BAs (F-43m) with O on 1.56% of the As sites (5.7×10²⁰ cm⁻³), periodic array of neutral dopants, at the undoped r2SCAN lattice, site symmetry mm2, no spin-orbit coupling by TASK on r²SCAN geometries (remark: not checked against measurements; another form is close in energy, and other methods may prefer it) => calculated mean energy of the second-lowest majority-spin in-gap impurity band relative to the VBM 0.73 eV, calculated bottom of the second-lowest in-gap impurity band in the majority-spin channel, referenced to the valence band maximum 0.57 eV, calculated upper edge of the second-lowest majority-spin in-gap impurity band relative to the VBM 0.91 eV, occupation fraction of the 2nd-lowest majority-spin gap-state band 0.0 %, O site projection of the second-lowest spin-majority in-gap defect band 3 %, weight of the second-lowest majority-spin in-gap impurity band on the atoms neighboring O 49 %
cubic BN (F-43m) with Si at 1.56% of the N positions and a dopant density of 1.3 × 10²¹ /cm³, periodic dopant array, charge state q = 0, cell fixed to the undoped r2SCAN lattice, local symmetry 3m, no SOC by HSE06 on r²SCAN geometries (remark: not checked against measurements; another form is close in energy, and other methods may prefer it) => calculated mean energy of the second-lowest majority-spin in-gap impurity band relative to the VBM 1.66 eV, calculated bottom of the second-lowest in-gap impurity band in the majority-spin channel, referenced to the valence band maximum 1.51 eV, calculated upper edge of the second-lowest majority-spin in-gap impurity band relative to the VBM 1.83 eV, occupation fraction of the 2nd-lowest majority-spin gap-state band 100 %, Si site projection of the second-lowest spin-majority in-gap defect band 25 %, weight of the second-lowest majority-spin in-gap impurity band on the atoms neighboring Si 31 %
Mn-doped ZnO (P63mc, 1.39% of Zn sites substituted, 5.9×10²⁰ cm⁻³), neutral dopants in a periodic supercell, undoped r2SCAN lattice parameters, without SOC by LAK on r²SCAN geometries (remark: not checked against measurements) => calculated mean energy of the second-lowest majority-spin in-gap impurity band relative to the VBM 0.83 eV, calculated bottom of the second-lowest in-gap impurity band in the majority-spin channel, referenced to the valence band maximum 0.81 eV, calculated upper edge of the second-lowest majority-spin in-gap impurity band relative to the VBM 0.85 eV, occupation fraction of the 2nd-lowest majority-spin gap-state band 100 %, Mn site projection of the second-lowest spin-majority in-gap defect band 67 %, weight of the second-lowest majority-spin in-gap impurity band on the atoms neighboring Mn 22 %
rutile GeO2 (P42/mnm) doped with Mo on 2.08% of the Ge sites (7.5×10²⁰ cm⁻³), neutral dopants in a periodic supercell, undoped r2SCAN lattice parameters, without SOC by DFT-r2SCAN (remark: not checked against measurements) => calculated mean energy of the second-lowest majority-spin in-gap impurity band relative to the VBM 2.00 eV, calculated bottom of the second-lowest in-gap impurity band in the majority-spin channel, referenced to the valence band maximum 1.99 eV, calculated upper edge of the second-lowest majority-spin in-gap impurity band relative to the VBM 2.00 eV, occupation fraction of the 2nd-lowest majority-spin gap-state band 100 %, Mo site projection of the second-lowest spin-majority in-gap defect band 70 %, weight of the second-lowest majority-spin in-gap impurity band on the atoms neighboring Mo 21 %